Task: estimate the HSE06 (partly with r2SCAN force constants) + T-matrix and Boltzmann transport result for As$_{i}$ in zinc-blende SiC (defect density 1e20 cm-3, +1 charge state, 2 unpaired spins, electron-phonon scattering not included) (remark: the same calculation in r2SCAN missed its lab check on dopants that give free carriers; the defect's scattering is probably a little low; leaves out scattering by the defect's spin or reorientation; may not be converged in the phonon mesh; rough, as a distortion around the defect is nearly unstable).
Answer: κ$_L$ reduction at room temperature 72 % and additional thermal resistivity at room temperature 4.8 m K/kW

Task: estimate the DFT (r2SCAN) result for an O atom (bonded to 1 In and 3 Zn; 3.48 Å from the defect) at an O vacancy (charge 0; the missing O was bonded to 3 In; nearest metals In at 1.3 Å, In at 1.9 Å, In at 2.6 Å, In at 3.6 Å and Zn at 3.8 Å) in amorphous oxide with a metal composition of In:Ga:Zn = 3:1:2 (remark: such values missed their lab check; a learned potential made the glass).
Answer: ¹⁷O C_Q 1.48 MHz and η$_Q$ 0.51

Task: estimate the PBE0-D3(BJ)//ωB97X-D3(BJ) result for the gas-phase dissociative ionization e⁻ + Si(iPr)F3 → SiF3⁺ + iPr + 2 e⁻ (remark: not checked against measurements).
Answer: thermochemical threshold E$_{th}$(0 K) 13.05 eV

Task: estimate the r2SCAN + spin-orbit coupling + Boltzmann transport with a constant mean free path result for WAs$_2$ in C2/m (r2SCAN-relaxed structure, b < c < a) (remark: not checked against measurements).
Answer: three-axis-averaged transverse orbital Δρ/ρ(0) at Bℓ = 100 T nm (ℓ the mean free path) 1.3 %, three-axis-averaged transverse orbital Δρ/ρ(0) at Bℓ = 1000 T nm (ℓ the mean free path) 47 %, longitudinal orbital magnetoresistance Δρ/ρ at Bℓ = 100 T nm, averaged over three axes 0.68 % and longitudinal orbital magnetoresistance Δρ/ρ at Bℓ = 1000 T nm, averaged over three axes 21 %